Simulation summary

At the r2SCAN level, Zr2N [I41/amd] shows a bulk resistivity at room temperature of 46.2 micro-ohm cm.

At the r2SCAN level, cubic iridium gallium germanide (IrGaGe) [F-43m] shows a volume of 17.1 Å³/atom.